Simulation summary

| compound | symmetry | system | functional | remark | result |
|---|---|---|---|---|---|
| 3R-MoS2 | R3m, no. 160 | ruthenium-on-molybdenum substitution | DD-RSH-CAM | - | zero-phonon line (ZPL) for electron capture at q = +1 1.00 eV; Franck-Condon shift dFC for capture of an electron by a center of charge +1 0.21 eV; average vibrational quantum for electron capture by a centre of charge +1 23 meV; Huang–Rhys factor (lower bound) for electron capture in the +1 charge state 9.1; classical nonradiative multiphonon (NMP) barrier for electron capture in charge state +1 0.73 eV; emission peak energy for radiative electron capture in charge state +1 0.79 eV |
| wurtzite GaN | P6_3mc, no. 186 | interstitial platinum, charge +1, spin 1/2, about C1 symmetry, nucleus: Ga with 4 N at 1.90 to 1.95 Å, 3.6 Å from the atom with the most spin | DD-PBE0 on HSE06 geometries | - | ⁶⁹Ga quadrupolar coupling constant CQ -8.97 MHz; Voronoi atomic spin population ρ 0.003 electrons |
| 4H-SiC | - | interstitial rhodium, 4H polytype, charge +2, spin 1/2, about Cs symmetry, nucleus: Si with 4 C at 1.86 to 1.88 Å, 4.05 Å from the atom with the most spin | r2SCAN on HSE06 geometries | the isotropic part lacks core polarization | Si-29 contact hyperfine constant -62.1 MHz; anisotropic ²⁹Si hyperfine constant b (A∥ = a + 2b) -8.03 MHz |
| perovskite CaTiO3:La,Li (1 La_Ca + 1 Li_Ca per 8 f.u.) | - | lowest arrangement found, stress-free, space group Pm | r2SCAN+rVV10 | not checked against measurements | VBM O fraction 0.95; Ti character of the CBM 0.95 |
| monoclinic HfO2 | P21/c | Ta on Hf's site next to interstitial H, net spin 0 μB at charge +2 and 1 μB at charge +1, in a metastable form at charge +1 | HSE06 | one charge is never the lowest (negative U); the pair isn't bound at some charges; such energies were too low in their lab check | vertical emission energy for radiative capture of an electron by the defect in charge state +2 0.48 eV; vertical photoionization energy for electron emission from charge state +1 2.24 eV |
| a single Pd adatom on Ir(111) | - | - | transition-state theory on RPBE with r2SCAN+rVV10's prefactor | the same calculation in r2SCAN+rVV10 missed its lab check on barriers; only a scale, as the barrier is under 3 kT | hopping rate per path in the easiest direction at 400 °C 1.1e+11 s⁻¹ |
| SiH3CH3* → CH3* + SiH3* on Cp-precovered (1.9 nm⁻²) Co/Si-terminated CoSi(100) | - | 1.56 nm² cell | harmonic transition-state theory on optB88-vdW//rev-vdW-DF2 | the same calculation in rev-vdW-DF2 missed its lab check on clean surfaces' barriers | log₁₀(k_−1/s⁻¹), reverse step, per site with θ = 1 for each reacting adsorbate, T = 300 °C 3.7; common logarithm of the reaction probability per surface collision from the gas phase at 300 °C, layer blocking not included -3.5 |
| amorphous La2Si2O7 | - | reaction Si-O + NH3 → Si-NH2 + H-O of one molecule with one Si-O bond, at one 1.64 Å bond picked for a low product, with the attacked Si bonded to 4 O, and the leaving O to 1 Si and 2 La at angles of 86° and 165° to the bond, at the transition state | r2SCAN+rVV10 | a learned potential made the glass; other bonds change too | Bader charge on Si at the site of attack 3.16 e; Bader charge on the leaving O atom -1.29 e; Bader charge on the N atom of the molecule -1.49 e; Bader charge of the transferred hydrogen 0.47 e |
| three-coordinated Si defect (2 × Si, 1 × O neighbors) near the interface of Si(001) with Al2O3 | - | 0.6 Å into the Si from interface 2, the lower (001) face of Si against Al2O3, total charge 0, reaction: Si-H → bare Si + H on a nearby anion | RPBE + transition-state theory with a kT/h prefactor | one path at one site in one model; the same calculation in HSE06 missed its lab check | common logarithm of the forward rate coefficient in s⁻¹, with zero-point correction, at 125 °C -9.5; common logarithm of the forward rate coefficient in s⁻¹, with zero-point correction, at 400 °C -0.1 |
| Ru | P6_3/mmc, no. 194 | cleavage along a (0001) plane doped with Co at Ru sites, 3.95 Co per nm² or 1 per 4 primitive cells of the plane, neutral cell, cut between atomic planes 2.13 Å apart | r2SCAN | not checked against measurements | rigid ΔW_sep per Co atom (doped minus pure crystal) -0.54 eV; theoretical cohesive strength for rigid-block separation 37.5 GPa; relative shift of the maximum traction from the pure-crystal value -5.4 % |
| one nitrogen atom introduced into the amorphous Mo2C structure | - | mean over cells, without zero-point energy | PBEsol on rescaled r2SCAN geometries | not checked against measurements; a saddle's energy may be too low, if the glass itself settled; a most stable site has a host atom moved to another place, and a lower one may have been missed; a cell of the glass isn't fully settled; the settled glass's own saddles weren't calculated, which makes the barrier unsure; for H in metallic glasses such barriers are mostly above the measured ones; a learned potential made the glass | diffusion barrier 2.55 eV |
| amorphous InGaZnO4 bearing 6.9 OH groups per square nanometer | - | C atom (in C6H17HfN2O; bonded to 3 H and N; C-N 1.45 Å) of the adsorbed product of the step O-Hf(NEtMe)3* + H2O → O-Hf(NEtMe)2(OH)* + HNEtMe (earlier: Hf(NEtMe)4 binds at O-H and loses NEtMe as HNEtMe), coverage 0.86 per nm² | PBEsol ΔSCF on r2SCAN+rVV10 geometries | its lab check passed, but had no case like this; one small patch, and a learned potential made the glass; the surface is metastable, as it has a lower form; the product may have lower forms | EB(C 1s) (adsorbate-free surface E_vac = 0, calibrated to one experimental line) 289.80 eV |